First-principles data

At the rev-vdW-DF2 level, V2MoSe6 [P-6m2] (-1% uniaxial strain along [11-20]) shows a largest spin moment on one atom of 0.823 μB, an energy relative to the unstrained cell of 0.918 meV/atom and a uniaxial stress, positive in tension of -1.393 GPa.
At the PBEsol level, hexagonal TiSiC₂ [#186] (cell parameters taken from HfSiC₂) (remark: doubtful) shows a hole mass (harmonic mean over directions) of 1.696 m_e.
At the BLYP level, trigonal Mg₅ZnSe₃Te₃ [#156] shows a hole mass (harmonic mean over directions) of 0.369 m_e.
According to mTASK, TaNbSe [P4mm] (P4mm order with 27% unlike pairs) has a density of states within about 0.4 eV of the Fermi level of 0.481 states/eV per atom.
At the PBEsol level, W3Ti2Si2C7 [R3m] (-2% uniaxial strain along [0001]) shows a volume of 12.0 Å³/atom.
At the PBEsol level, orthorhombic ScNbO₄ [#65] (-1.6% axial strain in the [100] direction) shows a hole mass (harmonic mean over directions) of 1.995 m_e, an energy relative to the unstrained cell of 4.309 meV/atom and a uniaxial stress, positive in tension of -7.004 GPa.
At the MS2 level, an atomically thin sheet of CoI₂ shows a largest spin moment on one atom of 2.436 μB.
According to r2SCAN, monoclinic Pt₃Au₈ [#12] has a volume of 16.9 Å³/atom.
At the HSE12 level, MAX-phase V₂GaC (-1% (0001) biaxial strain) shows a calculated band gap of 0.00 eV.
At the PBEsol level, Nb3CrC2N2 [P3m1] (no spin) shows a volume of 10.1 Å³/atom.
According to PBEsol, Ba4Sn2As5 [P2/m] has a density of states within about 0.4 eV of the Fermi level of 0.476 states/eV per atom.
At the HISS level, C12H24N2S2 [P-1] (at 1.5 GPa) shows a mean electron mass of 2.67 m_e.